Formula & Space group & Theory & Remark & Heat of formation [eV atom⁻¹] \\
\hline
GeIrLa & I4$_1$md & r2SCAN meta-GGA & - & -0.9 \\
Al$_2$In$_2$N$_3$P & Pmm2 & DFT (PBEsol) & - & -0.4 \\
GaMg$_2$Pd$_3$ & P$\bar{3}$m1 & PET-OMat-S (machine-learned potential) & - & -0.7 \\
As$_2$TaW & Imm2 & rSCAN & doubtful: it includes the strain energy of another functional's geometry & -0.3 \\